Calculated properties

crystal & method & remark & harmonic free energy of adsorption at 10 Pa and 200 °C [eV] & harmonic free energy of adsorption at 10 Pa and 300 °C [eV] & harmonic free energy of adsorption at 10 Pa and 400 °C [eV] \\
\hline
CH3OH* on the Si-terminated hexagonal MoSi2(10-11) surface & r2SCAN+rVV10//rev-vdW-DF2 & the same calculation in rev-vdW-DF2 missed its lab check on binding energies & 0.49 & 0.73 & 0.97 \\